Simulation summary

1. (Al, F) co-doped rutile TiO$_{2}$ with 1 Al replacing Ti and 1 F replacing O in 8 formula units, most stable structure found, monoclinic Cm, (110) film epitaxially constrained to IrO$_{2}$, axes referred to ideal rutile with a ≤ b: PBEsol on r2SCAN+rVV10 geometries (remark: not checked against measurements) mean Born effective charge of Al along a 3.67 e, mean Born effective charge of Al along b 3.67 e, mean Born effective charge of Al along c 3.77 e, mean Born effective charge of Ti along a 5.91 e, mean Born effective charge of Ti along b 5.91 e, mean Born effective charge of Ti along c 6.09 e